Calculated properties

With r2SCAN meta-GGA, we obtain for triclinic ZnGa2Te2S2 (P1) (remark: signs depend on the cell's orientation) a d14 (SHG) of -48.0 pm/V, a d23 (SHG) of -21.0 pm/V, a d32 (SHG) of 13.7 pm/V, a d22 (SHG) of -13.3 pm/V, a d33 (SHG) of 12.8 pm/V and a d12 (SHG) of 8.52 pm/V.